First-principles data

Compound; Symmetry; Case; Functional; Remark; Result
monoclinic SnGeSb2Te5; Cm; [001] axis strained uniaxially by +1%; r2SCAN; -; "maximum first-shell bond length around tellurium 3.480 Å; average lateral strain -0.084 %"
cubic Cu (copper); Fd-3m; -; PBE; -; "DOS within ~0.2 eV of EF 0.334 states/eV per atom; energy relative to hcp 148.4 meV per atom"
rhombohedral ordered Sn0.2Si0.8; R3m; -; GFN1-xTB (tight binding); -; mean atomic volume 24 A^3/atom
Mn2SSe; C222; +2.25% shear strain between [001] and [100]; TPSS; -; total magnetic moment per atom 0.0 μ_B/atom
ZrTi2N3; P-3m1; P3m1 order with 17% unlike pairs; PBEsol; -; E_form -1.9 eV per atom
trigonal AlIr; P3m1; ε_biax = -2% in the (0001) plane; MACE-MPA-0 (machine-learned potential); -; "total energy per atom referenced to zero strain 12.72 meV per atom; average in-plane stress (tensile positive) -7.369 GPa"
orthorhombic SnGeSi; Imm2; +1.6% (100) biaxial strain, out-of-plane dimension fixed; CHGNet 0.3.0 (machine-learned potential); doubtful: it relaxed to a cell whose proportions differ from the given one's by over 8%; "total energy per atom referenced to zero strain 4.531 meV per atom; average in-plane stress (tensile positive) 1.632 GPa"
rhombohedral InScO3; R3c; -; PBEsol; -; "C33 229.0 GPa; C44 71.20 GPa"